We ran r2SCAN on orthorhombic SnTh<sub>3</sub>C (Cmcm, no. 63) and found that its calculated bandgap is 0.00 eV.

We ran r2SCAN on orthorhombic TaSr<sub>2</sub>CsO<sub>5</sub> (Immm, no. 71) and found that its calculated bandgap is 3.93 eV.

We ran HSE06 on triclinic C<sub>15</sub>H<sub>12</sub>AuNO<sub>2</sub> (P-1, no. 2) and found that its calculated bandgap is 3.25 eV.

When cubic chromium trifluoride (Pm-3m, no. 221) is calculated with HSE06, the calculated bandgap is 5.03 eV.

We ran r2SCAN+U on rhombohedral CoZrF6 (R-3) and found that its calculated bandgap is 4.00 eV.

We ran r2SCAN on hexagonal Au<sub>2</sub>IrMg<sub>3</sub>La<sub>3</sub> (P-62m, no. 189) and found that its calculated bandgap is 0.00 eV.

When orthorhombic ZnRb<sub>2</sub>Si<sub>2</sub>O<sub>6</sub> (C222<sub>1</sub>, no. 20) is calculated with HSE06, the calculated bandgap is 5.89 eV.

When tetragonal Pt<sub>12</sub>Fe<sub>3</sub>Mo (P4/mmm, no. 123) is calculated with HSE06, the calculated bandgap is 0.00 eV.

When hexagonal NbNaSeS (P6<sub>3</sub>mc, no. 186) is calculated with HSE06, the calculated bandgap is 1.03 eV.

We ran HSE06 on Cu3SeS (P63mc) and found that its calculated bandgap is 0.00 eV.

We ran HSE06 on monoclinic DySrF<sub>5</sub> (C2/c, no. 15) (remark: 4f levels left out) and found that its calculated bandgap is 9.48 eV.

When MgMn5Se6 (C2/m) is calculated with HSE06, the calculated bandgap is 2.22 eV.

We ran r2SCAN on ScTiIrO6 (P-31c) and found that its calculated bandgap is 0.05 eV.

We ran HSE06 on monoclinic C<sub>8</sub>H<sub>4</sub>ClN<sub>2</sub>OTl (P2<sub>1</sub>/c, no. 14) and found that its calculated bandgap is 3.55 eV.

When orthorhombic CuPd<sub>6</sub>Ni<sub>2</sub> (Fmmm, no. 69) is calculated with r2SCAN, the calculated bandgap is 0.00 eV.

When tetragonal PtY<sub>2</sub>BaO<sub>5</sub> (P4/mbm, no. 127) is calculated with GW (G₀W₀@r2SCAN), the calculated bandgap is 4.33 eV.

When triclinic Al<sub>22</sub>GdO<sub>34</sub> (P-1, no. 2) is calculated with HSE06, the calculated bandgap is 1.49 eV.

When rhombohedral IrFeTl<sub>2</sub>O<sub>6</sub> (R-3, no. 148) is calculated with HSE06, the calculated bandgap is 0.12 eV.

When rhombohedral Al<sub>3</sub>Ag<sub>2</sub> (R-3m, no. 166) is calculated with r2SCAN, the calculated bandgap is 0.00 eV.

When triclinic Ba<sub>2</sub>Cu<sub>7</sub>As<sub>6</sub>O<sub>24</sub> (P-1, no. 2) is calculated with HSE06, the calculated bandgap is 3.62 eV.

We ran r2SCAN on Na2PuO3 (C2/c, #15) and found that its calculated bandgap is 0.79 eV.

When trigonal CeSrKCl<sub>6</sub> (P-31c, no. 163) is calculated with HSE06, the calculated bandgap is 4.87 eV.

When SnVSe2 (P-6m2) is calculated with HSE06, the calculated bandgap is 0.00 eV.

We ran HSE06 on trigonal Tc<sub>2</sub>CuCsO<sub>8</sub> (P-3, no. 147) and found that its calculated bandgap is 1.84 eV.

When triclinic GaHI<sub>4</sub> (P-1, no. 2) is calculated with r2SCAN+rVV10, the calculated bandgap is 2.59 eV.

When rhombohedral ordered Mg<sub>0.75</sub>Zn<sub>0.25</sub>O (R-3m, no. 166) is calculated with HSE06, the calculated bandgap is 5.19 eV.

When KNa2CrO4 (I222) is calculated with HSE06, the calculated bandgap is 2.33 eV.

When Tl2Ac2PaS6 (C2/m, #12) is calculated with HSE06, the calculated bandgap is 2.26 eV.

When monoclinic BiLuCl<sub>6</sub> (C2, no. 5) is calculated with HSE06, the calculated bandgap is 5.01 eV.

When CeTe2Se (Cmcm) is calculated with HSE06, the calculated bandgap is 0.00 eV.

We ran HSE06 on monoclinic ScCu<sub>2</sub>YTe<sub>4</sub> (P2/m, no. 10) and found that its calculated bandgap is 0.73 eV.

When TlSe-type In<sub>0.5</sub>Ga<sub>0.5</sub>Se is calculated with GW (G₀W₀@HSE06), the calculated bandgap is 0.54 eV.